{"formula": "the gas-phase dissociative ionization e⁻ + SnCl2(CO) → SnCl2 + CO⁺ + 2 e⁻", "xc": "B2GP-PLYP-D3(BJ)//ωB97X-D3(BJ)", "remark": "not checked against measurements", "thermochemical threshold at 0 K [eV]": 14.23}
{"formula": "dissociative ionization of gas-phase ReOF5 by electron impact to give ReF5⁺ + O + 2e⁻", "xc": "B2GP-PLYP-D3(BJ)//ωB97X-D3(BJ)", "remark": "not checked against measurements", "thermochemical threshold at 0 K [eV]": 15.57}
{"formula": "dissociative ionization of gaseous HfCl4(AsH3) into HfCl3(AsH3) + Cl⁺ + 2 e⁻ by electron impact", "xc": "ωB97M-V//ωB97X-D3(BJ)", "remark": "not checked against measurements", "thermochemical threshold at 0 K [eV]": 18.10}
{"formula": "gas-phase dissociative ionization e⁻ + ZrCpH3 → ZrCpH2⁺ + H + 2 e⁻", "xc": "r2SCAN-D4//ωB97X-D3(BJ)", "remark": "not checked against measurements", "thermochemical threshold at 0 K [eV]": 9.30}
{"formula": "the gas-phase dissociative electron attachment e⁻ + Ta(NMe2)2 → Ta(NMe2) + NMe2⁻", "xc": "ωB97M-V//ωB97X-D3(BJ)", "remark": "not checked against measurements", "thermochemical threshold at 0 K [eV]": 3.41}
{"formula": "the gas-phase ion-pair formation e⁻ + Ir(hfac)(cod) → Ir(hfac)⁻ + cod⁺ + e⁻", "case": "cod: 1,5-cyclooctadiene, hfac: hexafluoroacetylacetonato", "xc": "r2SCAN-D4//ωB97X-D3(BJ)", "remark": "not checked against measurements; the double hybrid and the other functionals disagree", "thermochemical threshold at 0 K [eV]": 11.66}
{"formula": "electron-impact fragmentation of MoHF2 gas into the cation MoHF⁺ and the atomic anion F⁻", "xc": "r2SCAN-D4//ωB97X-D3(BJ)", "remark": "not checked against measurements", "thermochemical threshold at 0 K [eV]": 10.78}
{"formula": "the gas-phase dissociative ionization e⁻ + LaCl → La⁺ + Cl + 2 e⁻", "xc": "B2GP-PLYP-D3(BJ)//ωB97X-D3(BJ)", "remark": "not checked against measurements; a ground state's spin is unsure; an atom's spin-orbit lowering may be too small", "thermochemical threshold at 0 K [eV]": 10.76}
{"formula": "dissociative ionization of gaseous IrI(CO)2 into Ir(CO)2 + I⁺ + 2 e⁻ by electron impact", "xc": "CCSD(T)//ωB97X-D3(BJ)", "remark": "not checked against measurements; includes a large, rough spin-orbit shift", "thermochemical threshold at 0 K [eV]": 13.08}
{"formula": "gas-phase dissociative ionization e⁻ + MnMe(CO)3 → MnMe(CO)2 + CO⁺ + 2 e⁻", "xc": "r2SCAN-D4//ωB97X-D3(BJ)", "remark": "not checked against measurements; a ground state's spin is unsure", "thermochemical threshold at 0 K [eV]": 15.53}
{"formula": "dissociative ionization of gas-phase ZnF(NH2) by electron impact to give Zn(NH2)⁺ + F + 2e⁻", "xc": "CCSD(T)//ωB97X-D3(BJ)", "remark": "not checked against measurements", "thermochemical threshold at 0 K [eV]": 13.44}
{"formula": "reaction Co(O2CH)(g) + e⁻ → Co(g) + O2CH⁺(g, rearranged) + 2e⁻", "xc": "PBE0-D3(BJ)//ωB97X-D3(BJ)", "remark": "not checked against measurements", "thermochemical threshold at 0 K [eV]": 11.39}